Q: What does LDA give for the point defect V_Cu⁰ in orthorhombic K2CuP [Cmcm] (32-atom cell, μi = μi(pure element)) (remark: doubtful: it includes the strain energy of another functional's geometry)?
A: The defect formation energy is 1.2 eV.

Q: What does HSE06 give for orthorhombic TiBi2(010) [Fddd] (10.1 Å slab)?
A: The work function is 4.2 eV.